Simulation summary

hybrid DFT (HSE06) predicts that BaPbCoGe2 [I4mm] has a calculated VBM–CBM gap of 0.00 eV.
hybrid DFT (HSE06) gives Zn2SiO4-V [Imma] (+3% (001) biaxial strain, out-of-plane dimension fixed) a calculated VBM–CBM gap of 3.82 eV. In experiments on unstrained Zn2SiO4 (willemite, R-3), the band gap is 5.4 eV.
DFT (PBEsol) predicts that Np2Pt2In [P4/mbm] (remark: not the ground state) has a calculated VBM–CBM gap of 0.00 eV.
hybrid DFT (HSE06) gives RbCaCl3 [P4/mbm] (fixed RbSrCl3 cell) a calculated VBM–CBM gap of 6.13 eV.
DFT (LDA) predicts that HfFeRhIn [F-43m] (fixed HfFeRhAl cell) has a calculated VBM–CBM gap of 0.00 eV.
N12-SX gives In2CdTe2 [P21/m] a calculated VBM–CBM gap of 0.00 eV.
vdW-DF2 gives Hf2SnGeO8 [I-4m2] (under +1.5% shear between [110] and [001]) a calculated VBM–CBM gap of 3.23 eV.
N12-SX gives C10H8Br2Cl2Bi2Pt [P-1] a calculated VBM–CBM gap of 0.46 eV.
GW (G0W0 from HSE06) predicts that SnBrI [Pnma] (+1.5% biaxial strain in the (001) plane, other dimensions held) has a calculated VBM–CBM gap of 3.64 eV.
revTPSS gives TaNbWRu3 [P4mm] a calculated VBM–CBM gap of 0.00 eV.
rev-vdW-DF2 gives C3H12GaN [R3m] a calculated VBM–CBM gap of 5.46 eV.
SCAN predicts that BaVNiP2 [I-4m2] ((001)-plane biaxial strain: +1%) has a calculated VBM–CBM gap of 0.00 eV.
DFT (PBEsol) gives MnFe5CoGe [Cm] a calculated VBM–CBM gap of 0.00 eV.
TASK predicts that C7H5N [Pc] has a calculated VBM–CBM gap of 4.29 eV.
N12 predicts that IrCu3 [C2/m] has a calculated VBM–CBM gap of 0.00 eV.
LAK predicts that Ag2AsOF5 [Imm2] ((001)-plane biaxial strain: +1%) has a calculated VBM–CBM gap of 1.84 eV.
hybrid DFT (HSE06) gives AlN (under +1.12% shear between [11-20] and [1-100]) a calculated VBM–CBM gap of 5.62 eV. Experimentally, unstrained AlN (2H, P63mc) has a band gap of 6.2 eV (300 K).
hybrid DFT (HSE06) predicts that NiMnSb2O8 [Cmmm] has a calculated VBM–CBM gap of 1.59 eV.
hybrid DFT (HSE06) gives HgScAu [P63/mmc] a calculated VBM–CBM gap of 0.00 eV.
MGGAC gives Zn4NiAuGa2 [P4/mmm] (on the lattice of Zn4NiCuGa2) a calculated VBM–CBM gap of 0.00 eV.
mTASK gives Si4AsN3O2 [P1] (P1 ordered phase, 54% dissimilar pairs) a calculated VBM–CBM gap of 4.82 eV.
vdW-DF-cx gives ZnZrPd2 [P63/mmc] (fixed MgZrPd2 cell) a calculated VBM–CBM gap of 0.00 eV.
DFT (PBEsol) gives CsVBr6 [F-43m] a calculated VBM–CBM gap of 0.29 eV.
PBEsol+D3(BJ) predicts that Br [I4/mmm] has a calculated VBM–CBM gap of 0.00 eV.